DFT results

Compound, Symmetry, Functional, Result
CuNiSb2Sr2, "P-6m2, hexagonal", r2SCAN+rVV10, nearest neighbours (Cu–Sb) 2.53 Å; nearest neighbours (Ni–Sb) 2.53 Å; nearest neighbours (Sr–Ni) 3.39 Å
CoLa4Si, "P-1, triclinic", DFT (r2SCAN), nearest neighbours (La–Co) 2.38 Å; nearest neighbours (La–Si) 3.09 Å
Ga3RhY2, "P63/mmc, hexagonal", DFT (r2SCAN), nearest neighbours (Rh–Ga) 2.66 Å; nearest neighbours (Y–Ga) 3.05 Å
Ta2Si, Pnma, DFT (r2SCAN), nearest neighbours (Ta–Si) 2.54 Å
PuBr3Cl, Imma, r2SCAN+rVV10, nearest neighbours (Pu–Br) 2.66 Å; nearest neighbours (Pu–Cl) 2.69 Å
ScCu6Al6, Immm, DFT (r2SCAN), nearest neighbours (Cu–Cu) 2.48 Å; nearest neighbours (Cu–Al) 2.50 Å; nearest neighbours (Sc–Al) 2.90 Å
CoHfLiSn, "F-43m, cubic", DFT (r2SCAN), nearest neighbours (Hf–Co) 2.69 Å; nearest neighbours (Li–Hf) 2.69 Å; nearest neighbours (Li–Sn) 2.69 Å
AcO6PuTl2, "C2/m, monoclinic", r2SCAN+U, nearest neighbours (Pu–O) 1.99 Å; nearest neighbours (Ac–O) 2.48 Å; nearest neighbours (Tl–O) 2.88 Å
CdNi2F6, P42/mnm, r2SCAN+U, nearest neighbours (Ni–F) 2.01 Å; nearest neighbours (Cd–F) 2.18 Å
Li2MnPaSe4, "I-4m2, tetragonal", DFT (r2SCAN), nearest neighbours (Mn–Se) 2.67 Å; nearest neighbours (Li–Se) 2.74 Å; nearest neighbours (Pa–Se) 2.80 Å
Eu2Zn2O2SeS, P3m1, DFT (r2SCAN), nearest neighbours (Zn–O) 1.90 Å; nearest neighbours (Eu–O) 2.38 Å; nearest neighbours (Zn–S) 2.40 Å; nearest neighbours (Zn–Se) 2.47 Å
Cl6Co2Cs, "C2/m, monoclinic", r2SCAN+U+rVV10, nearest neighbours (Co–Cl) 2.40 Å; nearest neighbours (Cs–Cl) 3.50 Å